OPdS₂Sr (Cmcm) / DFT-r2SCAN / energy of formation: -1.15 eV per atom
Sn2GeSSe5 (P3m1) / r²SCAN+rVV10 (remark: doubtful: the gap is so narrow that the bands may be inverted) / mean electron mass: 0.42 electron masses
GaHfNaTe₄ (Cm) / DFT-HSE06 (remark: doubtful: it includes the strain energy of another functional's geometry) / energy of formation: -0.74 eV per atom
In₄NbRh₆Ti (Pmmm) / DFT-HSE06 / calculated band gap: 0.00 eV